Calculated properties

F$_3$NbO (Cmcm) by r2SCAN+rVV10 => m*$_{DOS}$,h 3.2 m0, effective DOS N$_v$ (T = 300 K) 1.5e+20 cm^-3, splitting of the top two valence bands 0.40 eV
Pd6Sb2Se (P-62m) by DFT-HSE06 => calculated E$_g$ 0.00 eV